Simulation summary

Compound; Space group; Case; Theory; Lattice constant a [Å]; Mean distance from the doped site to its nearest neighbour [Å]; Change in volume per atom [%]
Ca6Ag16N; No. 229; Hf_Ca, 1 out of 12; r2SCAN; 9.766; 1.959; -0.431